With HSE06-D3(BJ)//r²SCAN+rVV10 with a ωB97M-V cluster correction, we obtain for the etch step (*NH)SiF3 + H2O(g) → *NH2 + SiF3(OH)(g) (H2O breaking the last Si-N back bond) on hydroxylated (101) face of α-cristobalite (SiO2) bearing 4.9 Q³ silanols per nm² (1.63 nm² slab model) (remark: r2SCAN+rVV10 missed its lab check on barriers) an activation barrier relative to the adsorbed reactants of 1.47 eV, a ΔETS vs. isolated reactants of 0.69 eV and a transition-state energy relative to the adsorbed products of 1.73 eV.